Calculated properties

r²SCAN predicts that MgGa2Se4 (I-42m) has a hole mass (harmonic mean over directions) of 0.697 m_e.

TASK gives monoclinic Bi3Pb6IBr2 (C2/m, No. 12) a hole mass (harmonic mean over directions) of 0.112 m_e.